DFT results

Compound & Symmetry & Method & Heat of formation [eV per atom] \\
\hline
B₄P₃N & Imm2 & RPA@r2SCAN & -0.17 \\